According to DFT (PBE), a (11-20)-oriented TiTaCAl surface (space group R3m) (t_film = 7.7 Å) has a surface formation energy of 2.53 J/m^2.
According to DFT (PBEsol), a (001)-oriented In surface (space group I4/mmm) (t_film = 14.0 Å) has a surface formation energy of 0.53 J/m^2. In experiments on In (I4/mmm), the mean surface energy is 0.63 J/m² (generally measured just below the melting point).